CdTe (F-43m) with I replacing 3.12% of the Te atoms (4.5×10²⁰ cm⁻³), ordered array of neutral impurities with -43m local symmetry, at the pure host's r2SCAN+rVV10 lattice parameters | r2SCAN (remark: not checked against measurements) | average I nearest-neighbor distance 3.053 Å | magnitude of the I off-centring from the lattice site 0.00 Å | average first-shell distance around the replaced atom in the undoped lattice 2.822 Å